Calculated properties

Calculations on YScIr (Pnma) with vdW-DF-C09 yield an average DOS within approximately ±0.4 eV of the Fermi level of 0.899 states/eV per atom.
With GGA-PBEsol, we obtain for a neutral As-on-Fe antisite in Sr3Cu2Fe2As4 (P-3m1) (33-atom cell) an average DOS within approximately ±0.4 eV of the Fermi level of 0.505 states/eV per atom, a spin polarization ratio near the Fermi energy of -31.62 %, a total magnetic moment per cell of 7.277 Bohr magnetons and a highest spin magnetic moment among all atomic sites of 2.127 Bohr magnetons.
With GGA-PBEsol, we obtain for a vanadium substitutional on nickel in hexagonal Ni3In (site fraction 1/18) an average DOS within approximately ±0.4 eV of the Fermi level of 1.010 states/eV per atom, a total magnetic moment per cell of 0.000 Bohr magnetons and a highest spin magnetic moment among all atomic sites of 0.000 Bohr magnetons.
Calculations on a tin substitutional on arsenic (site 1 of 2) in In5N2As3 (Imm2) (site fraction 1/9) with HSE yield an average DOS within approximately ±0.4 eV of the Fermi level of 0.068 states/eV per atom.
Calculations on a (001)-oriented NbMn4P2 surface (P4_2/mnm) (film thickness 3.6 Å) with r²SCAN yield an average DOS within approximately ±0.4 eV of the Fermi level of 1.121 states/eV per atom.
With r²SCAN, we obtain for a carbon substitutional on boron in Y2Ir4RhB4 (Fmmm) (8.33% C doping) (remark: doubtful: the average over energy may be far from the value at the Fermi level itself, and can even change the other way) an average DOS within approximately ±0.4 eV of the Fermi level of 0.274 states/eV per atom.
With WC, we obtain for a neutral carbon interstitial defect in RuCu2Al3 (P4/mmm) (calculated in a cell of 24 atoms) an average DOS within approximately ±0.4 eV of the Fermi level of 0.238 states/eV per atom.
Calculations on Hf5TaC4N2 (P-3m1) with MS1 yield an average DOS within approximately ±0.4 eV of the Fermi level of 0.179 states/eV per atom.
With GGA-PBEsol, we obtain for a phosphorus substitutional on sulfur (next to 1 Cu and 3 Rh) in Rh3Cu3S8 (R-3m) (12.5% P doping) an average DOS within approximately ±0.4 eV of the Fermi level of 0.662 states/eV per atom.
With r²SCAN, we obtain for B substituting for C (site 3 of 3) in TaNb5C6 (R32) (1 in 12) an average DOS within approximately ±0.4 eV of the Fermi level of 0.400 states/eV per atom.
Calculations on a neutral lanthanum vacancy in La2NiIn10 (I4/mmm) (calculated in a cell of 26 atoms) with r2SCAN+SOC (remark: doubtful) yield an average DOS within approximately ±0.4 eV of the Fermi level of 0.303 states/eV per atom.
With r²SCAN, we obtain for an iron substitutional on manganese in MnNi6Ga (P4/mmm) (site fraction 1/4) an average DOS within approximately ±0.4 eV of the Fermi level of 0.602 states/eV per atom, a spin polarization ratio near the Fermi energy of -34.94 %, a total magnetic moment per cell of 26.2 Bohr magnetons and a highest spin magnetic moment among all atomic sites of 3.629 Bohr magnetons.
Calculations on a bromine substitutional on sulfur in CsYbS2 (P6_3/mmc) (site fraction 1/16) with AM05 yield an average DOS within approximately ±0.4 eV of the Fermi level of 0.182 states/eV per atom.
Calculations on a hafnium substitutional on palladium in CsCl-type PdAl (12.5% Hf doping) with LDA yield an average DOS within approximately ±0.4 eV of the Fermi level of 0.323 states/eV per atom.
With r²SCAN, we obtain for a neutral Zr vacancy (site 2 of 2) in Zr3V2C5 (C2/m) (30-atom cell) an average DOS within approximately ±0.4 eV of the Fermi level of 0.273 states/eV per atom.
With r2SCAN+SOC, we obtain for neutral lanthanum on the gold site in LaAuGa2 (R-3m) (calculated in a cell of 32 atoms) an average DOS within approximately ±0.4 eV of the Fermi level of 0.431 states/eV per atom.
Calculations on NiAs-type IrSn (P6_3/mmc) with PBEsol+SOC yield an average DOS within approximately ±0.4 eV of the Fermi level of 0.488 states/eV per atom.
With TM, we obtain for neutral gallium on the antimony site in Y6GaSb2 (P31m) (calculated in a cell of 27 atoms) an average DOS within approximately ±0.4 eV of the Fermi level of 1.316 states/eV per atom.
Calculations on neutral ruthenium on the hafnium site (8-fold site) in Hf3Ru4Fe (P4/mmm) (calculated in a cell of 32 atoms) with v2-sregTM yield an average DOS within approximately ±0.4 eV of the Fermi level of 0.523 states/eV per atom, a spin polarization ratio near the Fermi energy of 3.46 %, a total magnetic moment per cell of 17.81 Bohr magnetons and a highest spin magnetic moment among all atomic sites of 3.275 Bohr magnetons.
With HSE, we obtain for a neutral nitrogen vacancy (next to 3 Hf and 3 Zr) in HfZrMoN3 (P6_3mc) (calculated in a cell of 48 atoms) an average DOS within approximately ±0.4 eV of the Fermi level of 0.422 states/eV per atom.
With GGA-PBEsol, we obtain for a titanium substitutional on manganese in MnFePt3Ni3 (P-4m2) (site fraction 1/4) an average DOS within approximately ±0.4 eV of the Fermi level of 0.774 states/eV per atom, a spin polarization ratio near the Fermi energy of -18.57 %, a total magnetic moment per cell of 34.22 Bohr magnetons and a highest spin magnetic moment among all atomic sites of 3.640 Bohr magnetons.
Calculations on a tin substitutional on gallium in MAX-phase Ti2GaN (site fraction 1/8) with TM yield an average DOS within approximately ±0.4 eV of the Fermi level of 0.442 states/eV per atom.
With r2SCAN+rVV10, we obtain for a germanium substitutional on carbon in Ni3ZnC (Pm-3m) (site fraction 1/8) an average DOS within approximately ±0.4 eV of the Fermi level of 0.483 states/eV per atom.
With GGA-PBEsol, we obtain for a neutral oxygen vacancy (next to 1 Nb and 1 Sc) in Ba3ScNb2O9 (P-3m1) (calculated in a cell of 30 atoms) an average DOS within approximately ±0.4 eV of the Fermi level of 0.296 states/eV per atom.